transition-state theory on r2SCAN+rVV10 gives the reaction [C4H9S]* + WCl5 → Cl* + [C4H9S]WCl4 at a full inhibitor layer of butanethiol (bound by BuSH → C4H9S* + ½ H2; 6.1 per nm²) on bare W(110) (1.48 nm² cell, gas at 10 Pa) (remark: not checked against measurements; a higher saddle may lie on the way; an inhibitor lifts off the surface, over an unknown barrier; from a constrained structure, not a true saddle; includes a rearrangement of the surface; the top may be a constrained point on the way into the layer; with estimated vibrations) a log10 of the reverse rate constant in s⁻¹ at 400 °C of 7.6 and a log10 of the reactive sticking coefficient at 400 °C of -15.8.